When a substitutional copper impurity at the cobalt site (CuCo) (next to 6 Co, 1 Ge and 6 Si) in ordered CoGe₀.₂₅Si₀.₇₅ [R3, No. 146] (1-in-16 replacement) is calculated with MACE-MPA-0 (machine-learned potential), the substitution energy is 1.45 eV.
We ran r²SCAN+D3(BJ) on a substitutional nitrogen impurity at the carbon site (NC) (next to 5 Hf and 1 Ti) in Hf₂TiC₃ [I4/mmm, No. 139] (1-in-15 replacement) and found that its substitution energy is -2.36 eV.